{"compound": "Al3InN4", "space_group": "Pmmm", "method": "PET-OMAD-S (machine-learned potential)", "V/N [Å³ per atom]": 9.5}